Formula & Symmetry & Method & Net magnetic moment [μB per atom] \\
\hline
EuUS$_2$ & P4/nmm & r²SCAN & 0.00 \\
Cs2ZnTiTe4 & Fddd & r²SCAN & 0.00 \\
rock-salt RbF & Fm-3m & r²SCAN & 0.00 \\
Sc$_4$Zr$_3$WN$_8$ & R-3m & r²SCAN & 0.00 \\